Computed values

Compound  Case  Functional  Remark  Result
substrate-free HfO2 film 5 cation layers thick, cut parallel to the (100) plane of the tetragonal P42/nmc crystal  Miller indices referred to a 3.6 × 3.6 × 5.2 Å cell, clean surface  r²SCAN+rVV10  not checked against measurements; it may have no barrier to the lower form; only metastable  γ_surf (mean of both faces) 1.98 J m⁻²; excess energy over the monoclinic bulk crystal (space group P21/c) 1036.9 meV per cation; E − E_min (E_min: lowest energy found for this film) 63 meV per cation; absolute vacuum-level difference between the two surfaces 0.00 eV
reaction Ru(C6H6)(chd)* → Ru(C6H6)* + chd* on Ru(10-15) precovered with 5.9 CO per nm²  1.69 nm² cell, chd: 1,3-cyclohexadiene  r²SCAN+rVV10//rev-vdW-DF2  the same calculation in rev-vdW-DF2 missed its lab check on clean surfaces' barriers; the barrier may be too high, as the path starts above the reactants' lowest state; DFT didn't follow the whole path; it binds differently on the clean surface  TS energy shift, covered minus clean surface, gas-referenced 1.31 eV
amorphous In-Ga-Zn oxide (In:Ga:Zn = 5:1:6)  O atom (neighbours In at 2.03 Å (which has 5 O), In at 2.05 Å (5 O), In at 2.08 Å (5 O); 3.04 Å from the defect) at interstitial H (charge -1; as H on metal; nearest metals Zn at 1.7 Å, Zn at 1.9 Å, In at 2.3 Å, Zn at 2.5 Å and Zn at 3.1 Å)  LAK on r²SCAN geometries  such values missed their lab check; a learned potential made the glass; usually not the lowest form at this charge; includes a lasting rearrangement of the glass  electric quadrupole coupling constant C_Q of the O-17 nucleus 4.10 MHz; quadrupole asymmetry parameter η 0.31
gas-phase dissociative electron attachment e⁻ + SiF(NMe2)2 → SiF(NMe2) + NMe2⁻  -  CCSD(T)//ωB97X-D3(BJ)  not checked against measurements  thermochemical reaction threshold ΔE(0 K) 1.39 eV